Cd14TiSe16 in P-421m / r2SCAN+rVV10 / shear elastic modulus 13 GPa / elastic modulus 37 GPa
orthorhombic Bi1 Ce3 Ge4 O16 in C222 / DFT (r2SCAN) / shear elastic modulus 54 GPa / elastic modulus 146 GPa
cubic Ge1 O6 S1 Se1 in P213 / r2SCAN+rVV10 / shear elastic modulus 50 GPa / elastic modulus 123 GPa
orthorhombic B4 Lu1 Ni1 in Pbam / DFT (r2SCAN) / shear elastic modulus 155 GPa / elastic modulus 374 GPa
cubic Rh2 Se4 Zn1 in Fd-3m / DFT (r2SCAN) / shear elastic modulus 39 GPa / elastic modulus 104 GPa
Ni4FeO5 in I4/m / r2SCAN+U / shear elastic modulus 95 GPa / elastic modulus 247 GPa
VPt8 in I4/mmm / DFT (r2SCAN) / shear elastic modulus 89 GPa / elastic modulus 239 GPa
tetragonal Ga1 O10 Ti4 Tl1 in I4/m / DFT (r2SCAN) / shear elastic modulus 52 GPa / elastic modulus 138 GPa
TaGaAl2 in I4/mmm / DFT (r2SCAN) / shear elastic modulus 110 GPa / elastic modulus 264 GPa
cubic Au3 Fe4 La1 O12 in Im-3 / r2SCAN+U / shear elastic modulus 101 GPa / elastic modulus 259 GPa
TlPbIn9Hf3(BO3)14 in R3 / DFT (r2SCAN) / shear elastic modulus 54 GPa / elastic modulus 142 GPa
cubic In1 Li1 O2 in Fd-3m / r2SCAN+rVV10 / shear elastic modulus 51 GPa / elastic modulus 133 GPa